gaseous SiFClBrI⁻, doublet, anion of: bromochlorofluoroiodosilane by ωB97X-D3(BJ) → unpaired spin population on fluorine from Hirshfeld analysis 0.02, unpaired spin population on chlorine from Hirshfeld analysis 0.06, unpaired spin population on bromine from Hirshfeld analysis 0.20, unpaired spin population on iodine from Hirshfeld analysis 0.30